r2SCAN+rVV10 predicts that a free-standing (001) slab of antipolar orthorhombic (Pbca) HfO₂ with 6 cation layers (orientation indexed to a 10.0 × 5.2 × 5.0 Å cell, clean slab, 1 substitutional Si at Hf sites in each 52 Å² lateral cell, dopants one cation layer below the surface) (remark: not checked against measurements; includes a lasting rearrangement of the host) has a ΔE_sol (reactant α-cristobalite, product m-HfO₂) of 0.576 eV per Si and a dopant-induced shift in the vacuum-level step ΔE_vac (dopant side minus far side) of -0.34 eV. harmonic transition-state theory on rev-vdW-DF2 gives the reaction Ni(CH2CHCH2)(Cp)* → Ni(CH2CCH2)(Cp)* + H* on Ni-terminated δ-Ni2Si(100) (axes b < a < c) precovered with 22.9 Ni per nm² (in-plane cell area 1.05 nm²) (remark: this method missed its lab check on clean surfaces' barriers; an adsorbate's ring lies on the surface, and has nearly left its metal; an adsorbed state may be short-lived; the program warned about an electronic state; may be too fast, as any rise to the separated fragments isn't counted) a log₁₀ of the forward rate constant kf (s⁻¹) at 200 °C of 3.0, a log₁₀ of the forward rate constant kf (s⁻¹) at 300 °C of 4.8 and a log₁₀ of the forward rate constant kf (s⁻¹) at 400 °C of 6.0. binary-encounter-Bethe (BEB) theory on G0W0 levels//ωB97X-D3(BJ) gives gaseous GeCl2(NH3) (name: amminedichlorogermanium) (remark: not checked against measurements) an incident electron energy at maximum ionization cross section of 64 eV. HSE06 gives monoclinic (P21/c) ZrO2 with Si on 3.12% of the cation sites and Ce on 3.12% of the cation sites (stress-free, one quasi-random Zr30SiCeO64 cell) (remark: not checked against measurements) a one third of the trace of the optical dielectric tensor of 4.49.